DFT results

## AuBr (space group P42/ncm), two-dimensional crystal, 3 layers thick
PBE+D3(BJ) results
ionization energy: 5.31 eV

## TiSiO4 (space group P21), (001) facet, d_slab = 4.8 Å
DFT (PBE) results
ionization energy: 6.26 eV

## ZrS2, neutral S-on-Zr antisite in a sheet, under -0.75% of biaxial strain in its plane, 36-atom cell
hybrid DFT (HSE06) results
remark: doubtful
ionization energy: 7.04 eV

## LiBeAs (space group P4/nmm), (100) facet, d_slab = 11.3 Å
DFT (PBE) results
ionization energy: 4.18 eV

## La4Y2O9 (space group C2/m), (001) facet, d_slab = 8.8 Å
DFT (LDA) results
ionization energy: 5.28 eV

## cotunnite (PbCl2), (010) facet, d_slab = 9.0 Å
DFT (PBEsol) results
ionization energy: 7.02 eV

## 2H-LiNbS2, (10-10) facet, d_slab = 5.8 Å
DFT (PBEsol) results
ionization energy: 4.66 eV

## HfTiS6 (space group Pm), sheet, 1 layer
DFT (LDA) results
remark: doubtful
ionization energy: 5.99 eV

## SnGePCl (space group Pmn21), two-dimensional crystal, 2 layers thick
rev-vdW-DF2 results
ionization energy: 5.74 eV

## Sn3GeSe8 (space group P2/m), sheet, 1 layer
PBE+D3(BJ) results
ionization energy: 5.81 eV

## ordered InP0.8As0.2 (space group R3m), (11-20) facet, d_slab = 8.5 Å
AM05 results
ionization energy: 5.02 eV

## BiAlO3 (space group C2/m), (100) facet, d_slab = 11.8 Å
DFT (PBE) results
ionization energy: 5.88 eV

## monoclinic ZrO2 (space group P21/c), (010) facet, d_slab = 7.8 Å
DFT (PBEsol) results
remark: doubtful: the cell's symmetry or starting geometry may have kept it from a lower structure
ionization energy: 3.65 eV

## Sr2HfSnO6 (space group I4/m), (100) surface, 5.7 Å film
DFT (PBEsol) results
ionization energy: 5.44 eV

## CuPt-ordered In0.5Ga0.5Sb (space group R3m), (11-20) facet, d_slab = 4.5 Å
DFT (PBE) results
ionization energy: 4.83 eV

## BeZnO2 (space group I-42d), (110) surface, 4.5 Å film
DFT (LDA) results
ionization energy: 6.63 eV